Calculated properties

At the MACE-MPA-0 (machine-learned potential) level, trigonal Pt3Ni4Ge4 (space group #156) (+1.6% uniaxial strain along [0001]) shows a mean atomic volume of 14.5 A^3/atom.
At the PET-OMAD-S+D3(BJ) (machine-learned potential) level, rhombohedral In7P2As4Sb (space group #160) (at 4 GPa) shows a mean atomic volume of 25.8 A^3/atom.